With PBEsol, we obtain for the Va_Sn× defect (site 1 of 2) in SnGe₂ [P3m1] (24-site supercell) an electronic DOS in a window of about ±0.4 eV centered on the Fermi energy of 0.296 states/eV per atom.
Calculations on a neutral N interstitial in Y3Pd4 [R-3] (28-atom cell) with PBEsol yield an electronic DOS in a window of about ±0.4 eV centered on the Fermi energy of 0.474 states/eV per atom.
With PBEsol, we obtain for the Hf_Ta× defect in TaHfSi₂ [P4/mmm] (32-site supercell) an electronic DOS in a window of about ±0.4 eV centered on the Fermi energy of 0.485 states/eV per atom.
With PBE+D3(BJ), we obtain for Ru2Br3I3 [Amm2] (remark: doubtful) an electronic DOS in a window of about ±0.4 eV centered on the Fermi energy of 0.637 states/eV per atom.
Calculations on WSiC₂ [P-4m2] with PBEsol yield an electronic DOS in a window of about ±0.4 eV centered on the Fermi energy of 0.614 states/eV per atom.
With PBE, we obtain for TaNb5S4O4 [Pm] an electronic DOS in a window of about ±0.4 eV centered on the Fermi energy of 0.404 states/eV per atom.
Calculations on AlGaTi₂ [Pmmm] with BLYP yield an electronic DOS in a window of about ±0.4 eV centered on the Fermi energy of 0.812 states/eV per atom.
With PBEsol, we obtain for the Ga_Si defect in Pt₂GeSi [P2₁/m] (1 of 8 replaced) an electronic DOS in a window of about ±0.4 eV centered on the Fermi energy of 0.246 states/eV per atom.